First-principles data

crystal & symmetry & case & theory & remark & result \\
\hline
Hf2Fe3Pt & P63/mmc & Ni substitutional on Fe (Ni(Fe)), substituted fraction x = 1/18 & PBEsol & doubtful & mean density of states in a window of roughly ±0.4 eV centred on E_F 0.975 states/eV per atom; degree of spin polarisation around E_F 1.84 %; total magnetic moment per cell 1.392 μ_B; max. atomic spin moment m_s 1.630 μ_B \\
Pd2Sn4Sb & R-3m & - & LDA & - & mean density of states in a window of roughly ±0.4 eV centred on E_F 0.477 states/eV per atom \\
Nb2V3Tl & Amm2 & - & PBEsol & - & mean density of states in a window of roughly ±0.4 eV centred on E_F 0.945 states/eV per atom; highest Γ-point phonon frequency of the simulation cell 301.2 cm⁻¹; ΔH_mix relative to V5Tl (Cmmm) and Nb5Tl (Cmmm) 71.45 meV atom⁻¹ \\
BaSr5Mg4 & P4/mmm & neutral Sr vacancy defect (Vac(Sr)) (site 1 of 3), calculated in a cell of 40 atoms & PBEsol & - & mean density of states in a window of roughly ±0.4 eV centred on E_F 1.084 states/eV per atom \\